Simulation summary

DFT-r2SCAN gives the (111) surface of Nd4MgIr (F-43m) (ending in half a plane of Nd over 3 Nd and Mg3Ir) a work function Φ of 2.8 eV.
r²SCAN+rVV10 gives the (100) surface of La4Sb3 (I-43d) (ending in half a plane of La over Sb) a work function Φ of 2.6 eV.